Computed values

At the r2SCAN+rVV10 level, C12H15NO5 in P21 shows an occupation n_2p per N atom of 3.2 and an occupied N 2p band center relative to the valence band maximum of -5.94 eV.
According to DFT-r2SCAN, HfZr3Sn2N2 in P3m1 has an occupation n_5d per Hf atom of 2.8, a Hf 5d-band center vs. EF (occupied states) of -3.47 eV, an occupation n_4d per Zr atom of 2.9, a Zr 4d-band center vs. EF (occupied states) of -2.99 eV, an occupation n_5s per Sn atom of 1.4 and a Sn 5s-band center vs. EF (occupied states) of -8.00 eV.
According to r2SCAN+rVV10, orthorhombic C₁₂H₈Br₂N₄Ni in Pnnm has an occupation n_3d per Ni atom of 8.4, an occupied Ni 3d band center relative to the valence band maximum of -1.90 eV, an occupation n_2p per C atom of 2.6, an occupied C 2p band center relative to the valence band maximum of -5.53 eV, an occupation n_2p per N atom of 3.5 and an occupied N 2p band center relative to the valence band maximum of -4.46 eV.
According to r2SCAN+rVV10, Rb2U2HfSe6 in C2/m has an occupation n_4p per Rb atom of 6.0, an occupied Rb 4p band center relative to the valence band maximum of -12.25 eV, an occupation n_6d per U atom of 2.1, an occupation n_5f per U atom of 3.1, an occupied U 5f band center relative to the valence band maximum of -0.38 eV and an occupation n_5d per Hf atom of 2.6.
At the DFT-r2SCAN level, tetragonal Pd₇GaP₂Te₂ in I4/mmm shows an occupation n_3p per P atom of 3.4, a P 3p-band center vs. EF (occupied states) of -4.11 eV, an occupation n_5s per Te atom of 1.8, a Te 5s-band center vs. EF (occupied states) of -11.55 eV, an occupation n_5p per Te atom of 4.1 and a Te 5p-band center vs. EF (occupied states) of -3.39 eV.
According to DFT-r2SCAN, orthorhombic K₂Cd₂(SO₄)₃ has an occupation n_2p per O atom of 5.0 and an occupied O 2p band center relative to the valence band maximum of -2.68 eV.
At the DFT-r2SCAN level, orthorhombic La-Ni-Ga compound La₄Ni₃Ga in Pmm2 shows an occupation n_5d per La atom of 2.3, a La 5d-band center vs. EF (occupied states) of -1.83 eV, an occupation n_4f per La atom of 0.2, a La 4f-band center vs. EF (occupied states) of -1.41 eV, an occupation n_3d per Ni atom of 8.9 and a Ni 3d-band center vs. EF (occupied states) of -1.78 eV.
According to DFT-r2SCAN, Ca2Mg3Au4 in P21/c has an occupation n_5d per Au atom of 9.8 and an Au 5d-band center vs. EF (occupied states) of -4.93 eV.